Computed values

## GaP (gallium phosphide), Br in an interstitial position (Br(i)), in the lowest form on its migration path
r2SCAN results
remark: not checked against measurements
lowest diagonal component of the elastic dipole tensor in its principal axes, for charge state +1 and a Fermi level at the valence band edge (positive if it swells the crystal): 8.4 eV
intermediate principal double-force moment of the defect (elastic dipole, positive = expansive), charge +1, Fermi level at the top of the valence band: 9.2 eV
P_1 in the +1 charge state for E_F = E_v (elastic dipole principal values ordered P_1 ≥ P_2 ≥ P_3, positive for dilatation of the crystal): 30.0 eV

## Si (silicon), Ga-vacancy complex (Ga(Si)–V(Si)), in its lowest form at each charge
DD-r²SCAN results
lowest diagonal component of the elastic dipole tensor in its principal axes, for charge state +1 and a Fermi level at the valence band edge (positive if it swells the crystal): -2.7 eV
intermediate principal double-force moment of the defect (elastic dipole, positive = expansive), charge +1, Fermi level at the top of the valence band: -2.7 eV
P_1 in the +1 charge state for E_F = E_v (elastic dipole principal values ordered P_1 ≥ P_2 ≥ P_3, positive for dilatation of the crystal): -1.2 eV

## monoclinic hafnium oxide, defect pair of In on the Hf site and Ti on the Hf site (In(Hf)–Ti(Hf)), in its lowest form at each charge
r2SCAN results
remark: not checked against measurements
lowest diagonal component of the elastic dipole tensor in its principal axes, for charge state -1 and a Fermi level at the valence band edge (positive if it swells the crystal): -5.7 eV
intermediate principal double-force moment of the defect (elastic dipole, positive = expansive), charge -1, Fermi level at the top of the valence band: -0.7 eV
P_1 in the -1 charge state for E_F = E_v (elastic dipole principal values ordered P_1 ≥ P_2 ≥ P_3, positive for dilatation of the crystal): 1.6 eV

## rutile tin dioxide (P42/mnm, no. 136), defect pair of Sb on the Sn site and an O vacancy (Sb(Sn)–V(O)), in its lowest form at each charge
r2SCAN results
remark: the pair may not be bound; not checked against measurements
lowest diagonal component of the elastic dipole tensor in its principal axes, for charge state +3 and a Fermi level at the valence band edge (positive if it swells the crystal): -6.1 eV
intermediate principal double-force moment of the defect (elastic dipole, positive = expansive), charge +3, Fermi level at the top of the valence band: 4.7 eV
P_1 in the +3 charge state for E_F = E_v (elastic dipole principal values ordered P_1 ≥ P_2 ≥ P_3, positive for dilatation of the crystal): 6.1 eV

## bixbyite indium oxide (Ia-3, no. 206), defect pair of Zr on the In site and an In vacancy (Zr(In)–V(In)), in its lowest form at each charge
r2SCAN results
remark: not checked against measurements
lowest diagonal component of the elastic dipole tensor in its principal axes, for charge state -2 and a Fermi level at the valence band edge (positive if it swells the crystal): 2.6 eV
intermediate principal double-force moment of the defect (elastic dipole, positive = expansive), charge -2, Fermi level at the top of the valence band: 3.6 eV
P_1 in the -2 charge state for E_F = E_v (elastic dipole principal values ordered P_1 ≥ P_2 ≥ P_3, positive for dilatation of the crystal): 8.7 eV

## C (carbon) (Fd-3m, no. 227), defect pair of Mg at a substitutional site and a C interstitial (Mg(C)–C(i)), in its lowest form at each charge
HSE06 results
lowest diagonal component of the elastic dipole tensor in its principal axes, for charge state -2 and a Fermi level at the valence band edge (positive if it swells the crystal): 32.2 eV
intermediate principal double-force moment of the defect (elastic dipole, positive = expansive), charge -2, Fermi level at the top of the valence band: 43.4 eV
P_1 in the -2 charge state for E_F = E_v (elastic dipole principal values ordered P_1 ≥ P_2 ≥ P_3, positive for dilatation of the crystal): 96.2 eV

## GaAs (gallium arsenide), defect pair of O on the As site and Si on the As site (O(As)–Si(As)), in its lowest form at each charge
HSE06 results
lowest principal value of the force dipole tensor at defect charge q = 0 (positive when it dilates the crystal): -10.8 eV
intermediate eigenvalue of the elastic dipole tensor in charge state 0 (positive for lattice expansion): -10.7 eV
largest principal value of the elastic dipole tensor in charge state 0 (positive for lattice expansion): 0.2 eV

## corundum (alumina), Rh in an interstitial position (Rh(i)), in its lowest form at each charge
HSE06 results
remark: not checked against measurements
lowest diagonal component of the elastic dipole tensor in its principal axes, for charge state +3 and a Fermi level at the valence band edge (positive if it swells the crystal): 13.1 eV
intermediate principal double-force moment of the defect (elastic dipole, positive = expansive), charge +3, Fermi level at the top of the valence band: 13.1 eV
P_1 in the +3 charge state for E_F = E_v (elastic dipole principal values ordered P_1 ≥ P_2 ≥ P_3, positive for dilatation of the crystal): 58.0 eV

## InP (indium phosphide), Ga on the P site (Ga(P)), in its lowest form at each charge
DD-r²SCAN results
lowest diagonal component of the elastic dipole tensor in its principal axes, for charge state -1 and a Fermi level at the valence band edge (positive if it swells the crystal): 0.2 eV
intermediate principal double-force moment of the defect (elastic dipole, positive = expansive), charge -1, Fermi level at the top of the valence band: 6.2 eV
P_1 in the -1 charge state for E_F = E_v (elastic dipole principal values ordered P_1 ≥ P_2 ≥ P_3, positive for dilatation of the crystal): 6.2 eV

## rhombohedral perovskite lanthanum aluminate, defect pair of S on the O site and an O vacancy (S(O)–V(O)), in the lowest form on its migration path
HSE06 results
remark: rough, as the host's stress is far from linear; a rival form or path lies close; not checked against measurements
lowest diagonal component of the elastic dipole tensor in its principal axes, for charge state +2 and a Fermi level at the valence band edge (positive if it swells the crystal): 14.5 eV
intermediate principal double-force moment of the defect (elastic dipole, positive = expansive), charge +2, Fermi level at the top of the valence band: 20.2 eV
P_1 in the +2 charge state for E_F = E_v (elastic dipole principal values ordered P_1 ≥ P_2 ≥ P_3, positive for dilatation of the crystal): 27.7 eV

## alpha-quartz silica (P3221, no. 154), defect pair of C on the O site and S on the O site (C(O)–S(O)), in its lowest form at each charge
r2SCAN results
remark: the supercell may bias an open shell's anisotropy; not checked against measurements
lowest diagonal component of the elastic dipole tensor in its principal axes, for charge state +1 and a Fermi level at the valence band edge (positive if it swells the crystal): -4.5 eV
intermediate principal double-force moment of the defect (elastic dipole, positive = expansive), charge +1, Fermi level at the top of the valence band: 2.9 eV
P_1 in the +1 charge state for E_F = E_v (elastic dipole principal values ordered P_1 ≥ P_2 ≥ P_3, positive for dilatation of the crystal): 7.7 eV

## wurtzite AlN (P63mc), Hf on Al's site next to Hf on Al's site, in its lowest form at each charge
HSE06 results
remark: not checked against measurements
lowest diagonal component of the elastic dipole tensor in its principal axes, for charge state -1 and a Fermi level at the valence band edge (positive if it swells the crystal): 12.6 eV
intermediate principal double-force moment of the defect (elastic dipole, positive = expansive), charge -1, Fermi level at the top of the valence band: 33.6 eV
P_1 in the -1 charge state for E_F = E_v (elastic dipole principal values ordered P_1 ≥ P_2 ≥ P_3, positive for dilatation of the crystal): 36.2 eV

## Ge (germanium), defect pair of Si at a substitutional site and H in an interstitial position (Si(Ge)–H(i)), in its lowest form at each charge
r2SCAN results
lowest diagonal component of the elastic dipole tensor in its principal axes, for charge state +1 and a Fermi level at the valence band edge (positive if it swells the crystal): 2.8 eV
intermediate principal double-force moment of the defect (elastic dipole, positive = expansive), charge +1, Fermi level at the top of the valence band: 2.8 eV
P_1 in the +1 charge state for E_F = E_v (elastic dipole principal values ordered P_1 ≥ P_2 ≥ P_3, positive for dilatation of the crystal): 7.3 eV

## cubic BAs (F-43m), As on B's site next to Be on B's site, in its lowest form at each charge
r2SCAN results
remark: not checked against measurements
lowest diagonal component of the elastic dipole tensor in its principal axes, for charge state -1 and a Fermi level at the valence band edge (positive if it swells the crystal): 15.5 eV
intermediate principal double-force moment of the defect (elastic dipole, positive = expansive), charge -1, Fermi level at the top of the valence band: 22.8 eV
P_1 in the -1 charge state for E_F = E_v (elastic dipole principal values ordered P_1 ≥ P_2 ≥ P_3, positive for dilatation of the crystal): 23.0 eV

## MgO (magnesium oxide), defect pair of F on the O site and Ti on the Mg site (F(O)–Ti(Mg)), in its lowest form at each charge
r2SCAN results
remark: the supercell may bias an open shell's anisotropy; not checked against measurements
lowest diagonal component of the elastic dipole tensor in its principal axes, for charge state +1 and a Fermi level at the valence band edge (positive if it swells the crystal): 5.7 eV
intermediate principal double-force moment of the defect (elastic dipole, positive = expansive), charge +1, Fermi level at the top of the valence band: 5.7 eV
P_1 in the +1 charge state for E_F = E_v (elastic dipole principal values ordered P_1 ≥ P_2 ≥ P_3, positive for dilatation of the crystal): 5.8 eV

## 4H-silicon carbide, defect pair of vanadium on the Si site and a C interstitial, in its lowest form at each charge
HSE06 results
remark: not checked against measurements
lowest principal value of the force dipole tensor at defect charge q = 0 (positive when it dilates the crystal): 8.7 eV
intermediate eigenvalue of the elastic dipole tensor in charge state 0 (positive for lattice expansion): 16.1 eV
largest principal value of the elastic dipole tensor in charge state 0 (positive for lattice expansion): 34.7 eV

## hexagonal La2O3 (P-3m1), Zr on La's site next to interstitial H, in its lowest form at each charge
HSE06 results
remark: not checked against measurements
lowest diagonal component of the elastic dipole tensor in its principal axes, for charge state +2 and a Fermi level at the valence band edge (positive if it swells the crystal): -3.0 eV
intermediate principal double-force moment of the defect (elastic dipole, positive = expansive), charge +2, Fermi level at the top of the valence band: 0.4 eV
P_1 in the +2 charge state for E_F = E_v (elastic dipole principal values ordered P_1 ≥ P_2 ≥ P_3, positive for dilatation of the crystal): 5.2 eV

## GaN (gallium nitride), defect pair of Cd on the Ga site and Fe on the Ga site (Cd(Ga)–Fe(Ga)), in its lowest form at each charge
HSE06 results
remark: not checked against measurements
lowest diagonal component of the elastic dipole tensor in its principal axes, for charge state -1 and a Fermi level at the valence band edge (positive if it swells the crystal): 11.3 eV
intermediate principal double-force moment of the defect (elastic dipole, positive = expansive), charge -1, Fermi level at the top of the valence band: 11.4 eV
P_1 in the -1 charge state for E_F = E_v (elastic dipole principal values ordered P_1 ≥ P_2 ≥ P_3, positive for dilatation of the crystal): 12.6 eV

## zircon-type hafnium silicate, As in an interstitial position (As(i)), in the lowest form on its migration path
PBEsol results
remark: a rival form or path lies close; not checked against measurements
lowest diagonal component of the elastic dipole tensor in its principal axes, for charge state +3 and a Fermi level at the valence band edge (positive if it swells the crystal): 13.4 eV
intermediate principal double-force moment of the defect (elastic dipole, positive = expansive), charge +3, Fermi level at the top of the valence band: 24.5 eV
P_1 in the +3 charge state for E_F = E_v (elastic dipole principal values ordered P_1 ≥ P_2 ≥ P_3, positive for dilatation of the crystal): 30.5 eV

## ZrSiO4 (I41/amd), F on O's site next to N on O's site, in its lowest form at each charge
HSE06 results
remark: not checked against measurements
lowest principal value of the force dipole tensor at defect charge q = 0 (positive when it dilates the crystal): 1.9 eV
intermediate eigenvalue of the elastic dipole tensor in charge state 0 (positive for lattice expansion): 3.0 eV
largest principal value of the elastic dipole tensor in charge state 0 (positive for lattice expansion): 9.2 eV

## ordered Hf0.5Zr0.5O2 (Pc, no. 7), defect pair of Al on the Zr site and Si on the Hf site (Al(Zr)–Si(Hf)), an ordered alloy, in its lowest form at each charge
HSE06 results
remark: not checked against measurements
lowest diagonal component of the elastic dipole tensor in its principal axes, for charge state -1 and a Fermi level at the valence band edge (positive if it swells the crystal): -20.7 eV
intermediate principal double-force moment of the defect (elastic dipole, positive = expansive), charge -1, Fermi level at the top of the valence band: -7.0 eV
P_1 in the -1 charge state for E_F = E_v (elastic dipole principal values ordered P_1 ≥ P_2 ≥ P_3, positive for dilatation of the crystal): 1.3 eV

## AlAs (aluminum arsenide), defect pair of O on the As site and Si on the Al site (O(As)–Si(Al)), in its lowest form at each charge
DD-r²SCAN results
remark: the pair may not be bound; not checked against measurements
lowest diagonal component of the elastic dipole tensor in its principal axes, for charge state +2 and a Fermi level at the valence band edge (positive if it swells the crystal): -11.3 eV
intermediate principal double-force moment of the defect (elastic dipole, positive = expansive), charge +2, Fermi level at the top of the valence band: -0.1 eV
P_1 in the +2 charge state for E_F = E_v (elastic dipole principal values ordered P_1 ≥ P_2 ≥ P_3, positive for dilatation of the crystal): 0.8 eV

## monoclinic zirconia (P21/c, no. 14), defect pair of C on the O site and Ti on the Zr site (C(O)–Ti(Zr)), in its lowest form at each charge
DD-r²SCAN results
remark: not checked against measurements
lowest diagonal component of the elastic dipole tensor in its principal axes, for charge state +4 and a Fermi level at the valence band edge (positive if it swells the crystal): -1.4 eV
intermediate principal double-force moment of the defect (elastic dipole, positive = expansive), charge +4, Fermi level at the top of the valence band: 15.3 eV
P_1 in the +4 charge state for E_F = E_v (elastic dipole principal values ordered P_1 ≥ P_2 ≥ P_3, positive for dilatation of the crystal): 19.1 eV

## β-gallium oxide (C2/m, no. 12), defect pair of Li on the Ga site and Sn on the Ga site (Li(Ga)–Sn(Ga)), in its lowest form at each charge
HSEsol results
remark: not checked against measurements
lowest diagonal component of the elastic dipole tensor in its principal axes, for charge state -1 and a Fermi level at the valence band edge (positive if it swells the crystal): 8.8 eV
intermediate principal double-force moment of the defect (elastic dipole, positive = expansive), charge -1, Fermi level at the top of the valence band: 9.3 eV
P_1 in the -1 charge state for E_F = E_v (elastic dipole principal values ordered P_1 ≥ P_2 ≥ P_3, positive for dilatation of the crystal): 10.8 eV